Simulation summary

Q: What does r²SCAN ΔSCF on r²SCAN+rVV10 geometries give for a Cl atom (bonded to Zr; accepting an H bond from O; Cl-Zr 2.44 Å) of intact adsorbed ZrCl4 on amorphous InGaZnO4 surface with OH at an areal density of 6.9 nm⁻² (adsorption density 0.86 nm⁻²) (remark: its lab check passed, but had no case like this; one small patch, and a learned potential made the glass; the surface is metastable, as it has a lower form; a bond of the surface opens)?
A: The Cl 2p3/2 core ionization energy (relative to the vacuum level of the surface with no adsorbate, calibrated using one experimental peak) is 202.40 eV.

Task: estimate the r²SCAN+rVV10 result for Si2Cl6 adsorbate on Si–CH3-functionalized α-cristobalite SiO2(101) (Si–CH3: 4.9 nm⁻²) (adsorbed without dissociation, 0.61/nm²).
Answer: closest nonbonded contact between adsorbate Cl and surface H 2.88 Å, largest change in d(Si–Cl) from the free to the adsorbed molecule 0.005 Å and largest change in silicon-silicon bond length on adsorption 0.003 Å